* Ni in Fm-3m: LDA magnetic moment 0.61 μB/atom [observed: saturation moment per atom = 0.6 μB (bulk value)]